## lanthanum iridium phosphide LaIrP (I4₁md), (110) surface plane, 8.7 Å film
DFT-r2SCAN results
vacuum work function: 3.38 eV

## ZrGeTe (P4/nmm), (100) surface, 3.9 Å film
DFT-HSE06 results
vacuum work function: 4.48 eV

## indium(II) sulfide (InS), germanium atom occupying an indium lattice site (GeIn) in a sheet, 25% Ge
DFT-PBEsol results
remark: doubtful
vacuum work function: 4.36 eV

## yttrium tetraboride (YB₄) (P4/mbm), (100) surface plane, 3.5 Å film
DFT-r2SCAN results
vacuum work function: 3.52 eV
expt.: YB4 (phase not stated): work function 3.45 eV (1890 K, effective work function, approximate, thermionic emission)